First-principles data

We ran rev-vdW-DF2 on TaCl adsorbed on the Si-terminated TaSi2(10-12) surface precovered with 15.7 Si atoms/nm² (1.53 nm² cell) (remark: an adsorbed state may be short-lived; the layer has a lower arrangement that the search missed; the layer is metastable) and found that its closest Ta(ads)–Si(surf) contact is 2.52 Å, its nearest-neighbour distance from adsorbate Ta to surface Ta is 3.29 Å and its Ta-Cl bond length of the adsorbed species is 2.35 Å.